Calculated properties

At the PBEsol level, Fe3Ba2O5 (space group Cmmm, orthorhombic) (lattice fixed to that of Ba2Cu3O5) shows a total magnetic moment per atom of 0.9 Bohr magnetons per atom.
According to PBEsol+SOC, Heusler Co2MnGe (-1.5% isotropic strain within the (001) plane) has a total magnetic moment per atom of 1.2 Bohr magnetons per atom. In experiments on unstrained Co2MnGe (Fm-3m), the saturation moment per atom is 1.27 μB (low temperature compared to Tc, SQUID magnetometry).
At the SCAN+rVV10 level, titanium tritelluride (space group P4/mmm, tetragonal) (under biaxial strain of +2% in the (110) plane, other dimensions fixed) shows a total magnetic moment per atom of 0.5 Bohr magnetons per atom.
At the r2SCAN level, GdSBr (space group P4/nmm) shows a total magnetic moment per atom of 2.3 Bohr magnetons per atom.
At the rMS-RPBEl level, MnFe4Pt3Ni4 (space group Pmmm) shows a total magnetic moment per atom of 1.7 Bohr magnetons per atom.
At the AM05 level, Ni4BaO8 (space group R-3m, rhombohedral) shows a total magnetic moment per atom of 0.1 Bohr magnetons per atom.
According to BEEF-vdW, InCo2Ge (space group Fm-3m, cubic) has a total magnetic moment per atom of 0.4 Bohr magnetons per atom.
At the PBE+U level, Co5Cu3O8 (space group C2/m, monoclinic) shows a total magnetic moment per atom of 0.1 Bohr magnetons per atom.